Calculated properties

crystal, symmetry, case, theory, remark, result
aluminum- and hydrogen-doped tetragonal ZrO2 (space group P42/nmc) with Al on 6.25% of the cation sites and H on 3.12% of the anion sites, -, "unstressed, disorder represented by a single Zr30Al2O62H2 quasirandom cell", r²SCAN, not checked against measurements, mean electronic dielectric constant 4.97
"Ta2O5 (amorphous, 4.7 surface OH per nm²)", -, "surface Ta atom (bonded to 5 O, and to N of the adsorbate; 3.7 Å below the adsorbate-free surface's top heavy atom) beside intact adsorbed pyridine, adsorbate coverage of 0.79 per nm²", r²SCAN+rVV10, "one small patch, and a learned potential made the glass; the surface is metastable, as it has a lower form", minimum bond distance r_min(Ta–O) 1.90 Å; d_max(Ta–O) 1.98 Å; d(Ta–N_ads) 2.33 Å
amorphous SiO2 with 4.1 OH per nm², -, "reaction O-H* + O-B(OiPr)2* → (O)2B(OiPr)* + iPrOH (later ligand exchange; following O-H* + B(OiPr)3 → O-B(OiPr)2* + iPrOH; the grafted B is bonded to one O of the surface), 1.45 nm² cell", rev-vdW-DF2//r²SCAN+rVV10, r2SCAN+rVV10 missed its lab check on barriers; one patch of a glass that a learned potential made, "energy barrier 0.87 eV; reverse barrier height measured from the adsorbed product state 0.26 eV; overall barrier for reaction and desorption, taken as the largest uphill energy difference from any earlier to any later state 1.03 eV"
regular Si atom (as a self-trapping site) near the interface of Si4O5N2 on Si(001), -, "1.8 Å into the amorphous Si4O5N2 from interface 1, at a site bonded to 4 N, Fermi level at the VBM of Si", r²SCAN, one site in one model; leaves out a rebonding of the stack that the other functionals include; not checked against measurements, "relative formation energy at q = 0, referenced to the neutral site as built 0.00 eV"
amorphous In-Ga-Zn oxide (In:Ga:Zn = 2:3:1), -, "O atom (bonded to 2 In and 1 Ga; 2.94 Å from the defect) at an O vacancy holding one H (charge -1; as H on metal; the missing O was bonded to 1 In and 2 Ga; nearest metals Ga at 1.7 Å, In at 1.8 Å, Ga at 2.1 Å, Ga at 3.0 Å and Ga at 3.5 Å)", r²SCAN, "such values missed their lab check; a learned potential made the glass; the structure isn't a minimum in HSE06; metals trap two of the electrons, and in HSE06 such forms are almost never as stable as charge +1; includes a lasting rearrangement of the glass", nuclear quadrupole coupling constant C_Q of ¹⁷O 5.63 MHz; asymmetry ηQ of the quadrupole coupling tensor 0.32
gas-phase dissociative electron attachment e⁻ + Mo(NtBu)(NH2) → Mo(NtBu)⁻ + NH2, -, -, CCSD(T)//ωB97X-D3(BJ), not checked against measurements, thermodynamic threshold energy at 0 K 3.16 eV
phosphosilicate glass (PSG) with P:Si = 1:8 (Si32P4O74 model), -, "reaction P=O + H2 → P(H)-OH of one molecule with one P=O bond, one reaction site chosen for a low transition state: 1.45 Å double bond, attacked P 4-fold coordinated by O, doubly bonded O coordinated to 1 P", PBE0-D3(BJ) on r²SCAN+rVV10 geometries, not checked against measurements; the glass is a bond-switching model, reactant complex energy with respect to the isolated molecule and the empty glass 0.14 eV
Ga-Zn-O in the amorphous phase (Ga:Zn at. ratio 5:1), -, "O atom (neighbours Ga at 1.84 Å (which has 4 O), Ga at 1.91 Å (5 O), Ga at 1.98 Å (5 O)), melt-quench model no. 5, without defects, 1 eV smearing, energy calibration from the experimental ZnO peak position", r²SCAN with half a core hole, not checked against measurements; a learned potential made the glass, "absolute height of the 1st of 2 peaks in the oxygen K-edge absorption spectrum 1.61 Mb; σ_peak (O K-edge, 2nd of 2 peaks) 0.63 Mb"
solid Fe(C8H7F3NOS)2 (C8H7F3NOS has SMILES Cc1nc(C=C([O-])C(F)(F)F)sc1C), -, "molecular crystal, space group C2/c, 4 formula units per primitive cell", PBE0-D4//rev-vdW-DF2, "the same calculation in rev-vdW-DF2 missed its lab check on differences between like compounds; melting and decomposition are ignored; this method overstates metal-organics' vapor pressures, on average over tenfold", log₁₀(P_sat/Pa) at 25 °C -6.3; log₁₀(P_sat/Pa) at 150 °C 1.3; log₁₀(P_sat/Pa) at 200 °C 3.1; log₁₀(P_sat/Pa) at 250 °C 4.6; sublimation temperature at 1 Torr vapor pressure 445 K
"H-passivated Ge(110), one H per top Ge, with 4.4 nm⁻² O added by adsorption", -, lateral cell area of 1.36 nm², r²SCAN+rVV10, from a provisional projection, "mean ICOHP of the intact Ge–Ge back bonds before modification, for surface Ge bonded to 1 O of the added atoms -5.32 eV; final-state average ICOHP of the unbroken back bonds to Ge of surface Ge atoms having 1 added O neighbors -5.36 eV"
wurtzite AlN, P63mc, "Pd on Al's site, charge -1, spin 1, about Cs symmetry, nucleus: Al with 4 N at 1.85 to 1.91 Å, 3.09 Å from the atom with the most spin, mean of 2 alike", r²SCAN on HSE06 geometries, -, quadrupole coupling constant CQ(²⁷Al) -4.40 MHz; Voronoi spin population of the atom 0.003 electrons
bare Ir(111) substrate, -, "ordered monolayer of the alcohol C4H10O (R-OH → RO* + ½ H2, R = butyl)", BEEF-vdW on rev-vdW-DF2 geometries, "not checked against measurements; a thicker slab probably binds a little more strongly; a small difference, which magnifies errors", reaction energy per additional molecule as coverage goes from 3.93 to 4.49 nm⁻² (negative if favourable) 0.1 eV; reaction energy per additional molecule as coverage goes from 4.49 to 5.24 nm⁻² (negative if favourable) 0.0 eV
the aqueous cleavage of the Si-N bond of Si(NH2)3-NH2 (a cluster model of silicon nitride) by HF2⁻, -, "4 further explicit waters, etchant at 1 mol/L, associative path", r²SCAN-D4/SMD//B3LYP-D4, this method missed its lab check; ωB97M-V's Si-N barriers are far below those from measured etch rates, ΔG‡ at 25 °C (maximum rise in G from the reactants or any prior minimum) 26.2 kJ mol⁻¹; log10 of the Eyring rate constant per bond (s⁻¹) at 25 °C and 1 M etchant 8.2
β-Si3N4, P63/m, "vacancy of N next to interstitial H, on the N site with 3 Si neighbours at a mean 1.74 Å, net spin 0 μB at charge -2 and 1 μB at charge -3", r²SCAN + one-dimensional multiphonon theory with HSE06 coupling, "the repulsion is overstated; such values missed their lab check badly, and real capture can be far faster", σn(T = 300 K) for direct multiphonon capture of an electron at a defect of charge -2 3.2e-24 cm²
H⁺ release from aqueous [Hg(NO3)(H2O)5]⁺ with elimination of H2O to form dissolved [Hg(NO3)(OH)(H2O)3], -, "ligand, in any protonation state: nitrate", r²SCAN-D4/SMD//B3LYP-D4 with 12 explicit outer waters, the same calculation in ωB97M-V/SMD missed its lab check; the method's mean absolute error on like measurements is 2.6 log units, ionisation constant pKa at 25 °C 4.1
antipolar orthorhombic Pbca Hf0.25Zr0.75O2 with a silicon cation fraction of 6.25%, -, "unstressed, disorder represented by a single Zr23Hf7Si2O64 quasirandom cell", HSE06 on r²SCAN+rVV10 geometries, not checked against measurements; a more distorted form of the stress-free polar phase is lower, "highest occupied level relative to that of the polar Pca2_1 phase, aligned at the anions 0.12 eV; conduction-band offset relative to the polar Pca21 phase (anion-aligned) -0.26 eV"
the reaction CH3CH2I* → CH2CH2I* + H* on Ru(0001) precovered with 1.3 dmpd per nm², -, "1.59 nm² cell, dmpd: 2,4-dimethylpentadienyl", harmonic transition-state theory on optB88-vdW//rev-vdW-DF2, "the same calculation in rev-vdW-DF2 missed its lab check on clean surfaces' barriers; any barrier to entering the layer is left out; the saddle is mainly another motion than the bond's breaking; may be too fast, as any rise to the separated fragments isn't counted; a reactant or product has no intact minimum; further bonds break past the saddle", "log10 of the probability of reaction per impinging gas molecule at 300 °C, provided the layer does not block it 0.0"
CO adsorbed on Si-terminated ZrSi2(021) (axes c < a < b), -, -, rev-vdW-DF2, this method missed its lab check on binding energies, Gibbs free energy change on adsorption (harmonic) at 200 °C and 10 Pa 0.01 eV; Gibbs free energy change on adsorption (harmonic) at 300 °C and 10 Pa 0.24 eV; Gibbs free energy change on adsorption (harmonic) at 400 °C and 10 Pa 0.46 eV
a-In–Ga–Zn–O with cation ratio In:Ga:Zn = 3:1:1, -, "O atom (bonded to 2 In, 1 Ga and 1 Zn; 2.55 Å from the defect) at an O vacancy holding one H (charge +1; as H on metal; the missing O was bonded to 2 In, 1 Ga and 1 Zn; nearest metals Ga at 1.7 Å, In at 2.2 Å, In at 2.3 Å, Zn at 2.7 Å and Ga at 3.2 Å)", LAK on r²SCAN geometries, such values missed their lab check; a learned potential made the glass; includes a lasting rearrangement of the glass, nuclear quadrupole coupling constant C_Q of ¹⁷O 3.09 MHz
ZB gallium monoarsenide, -, "Be(Ga)–Ga(As) complex, -1 charge state, C_3v configuration", PBEsol at r²SCAN's lattice, -, "Be–As separation averaged over 3 neighbours of the defect's beryllium atom (64-site supercell, single-k-point sampling) 2.217 Å"
zinc telluride (ZnTe), "F-43m, #216", "sheared along [1-10] on (111), cell otherwise free to relax", RPBE, the same calculation in r2SCAN missed its lab check; another distortion may set in much earlier, ideal shear strength (ISS) taken as the first peak in true stress 3.72 GPa
GaAs (F-43m) with Al on 1.56% of the Ga sites (3.4×10²⁰ cm⁻³), -, "periodic array of neutral dopants, at the undoped r2SCAN lattice, no spin-orbit coupling", r²SCAN, not checked against measurements, ratio of free-carrier concentration in the host bands to dopant concentration 0.00
single Cr atom adsorbed at the B step edge (triangular microfacet) of Rh(111), -, -, transition-state theory on r²SCAN+rVV10 with PBEsol's prefactor, this method missed its lab check on barriers; the slab's magnetism may be an artefact, hop-over (roll-over) step-descent rate per path at 25 °C 800 s⁻¹; hop-over (roll-over) step-descent rate per path at 100 °C 62000 s⁻¹; hop-over (roll-over) step-descent rate per path at 250 °C 8.8e+06 s⁻¹; hop-over (roll-over) step-descent rate per path at 400 °C 1.4e+08 s⁻¹
the gas-phase dissociative ionization e⁻ + S(NEtMe)2 → S(NEtMe) + NEtMe⁺ (rearranged) + 2 e⁻, -, -, CCSD(T)//ωB97X-D3(BJ), not checked against measurements, thermodynamic threshold energy at 0 K 7.29 eV
oxygen vacancy with 2 incorporated hydrogen atoms near the interface of amorphous La2O3 on amorphous HfO2, -, "0.5 Å deep in a-HfO2, measured from interface 1", HSE06, one site in one model; its depth differs with its charge; this method missed its lab check, "A_iso(139La) of the atom with the highest spin population, q = +1 299.6 MHz"
reaction SiN(C(CH3)(NCH3))(CH3)* → Me-amd* + Si* on Co/Si-terminated CoSi2(110), -, "Me-amd: N,N'-dimethylacetamidinate", optB88-vdW//rev-vdW-DF2, the same calculation in rev-vdW-DF2 missed its lab check, reaction barrier measured from the adsorbed reactant 0.57 eV
subsurface interstitial F under the Al/Rh-terminated RhAl(110) surface, -, "the most weakly bound atom of an adsorbed layer of 10.6 F atoms/nm² (8 per cell), with the others left on the surface, most stable site 2.15 to 4.3 Å deep", rev-vdW-DF2, "the layer reconstructs the surface, and other reconstructions may be lower; metastable, as a structure with a displaced host atom lies over 1 eV lower", height h of F above the top atoms of the bare surface -2.54 Å; closest fluorine–aluminum contact distance 1.75 Å; nearest-neighbor F–F distance between this atom and the rest of the layer 4.97 Å; q_Bader(F) -0.89 e
gaseous AlMe(OEt), -, name: ethoxo(methyl)aluminium, binary-encounter-Bethe (BEB) theory on Hartree-Fock orbitals with an ωB97M-V threshold, this method missed its lab check, peak total electron-impact ionisation cross-section 13.0 Å²
lanthanum- and yttrium-doped Pca2_1 Hf0.5Zr0.5O2 with the two dopants on 6.25% and 6.25% of the cation sites respectively and 3.12% of the O sites vacant for charge compensation, -, "unstressed, disorder represented by a single Hf14Zr14La2Y2O62 quasirandom cell", HSE06, not checked against measurements, unit-cell edge length a 5.281 Å; lattice constant b 5.102 Å; c-axis lattice parameter 5.154 Å
Ga-Zn-O in the amorphous phase (Ga:Zn at. ratio 1:5), -, "Zn atom (bonded to 4 O; 3.84 Å from the defect) at interstitial H (charge -1; as a hydroxyl; nearest metals Zn at 2.3 Å, Zn at 2.5 Å, Zn at 2.8 Å, Zn at 3.0 Å and Zn at 3.4 Å)", HSE06 on r²SCAN geometries, "such values missed their lab check; a learned potential made the glass; metals trap two of the electrons, and in HSE06 such forms are almost never as stable as charge +1; includes a lasting rearrangement of the glass", ⁶⁷Zn C_Q 20.3 MHz
dissociation of adsorbed CHCHNH2 into CHCHNH* and H* on Al-terminated Ni2Al3(10-11), -, -, RPBE//rev-vdW-DF2, -, reaction barrier measured from the adsorbed reactant 0.81 eV
"(Y, Ta) co-doped monoclinic HfO2 (P21/c) with 6.25% Y and 6.25% Ta on the cation sites", -, "polar-phase (001) in-plane lattice, ε∥ = 0%, this phase in its lowest-energy epitaxial orientation, single quasirandom Hf28Y2Ta2O64 supercell", HSE06 on r²SCAN+rVV10 geometries, not checked against measurements, energy referenced to the polar Pca21 film -51.0 meV per formula unit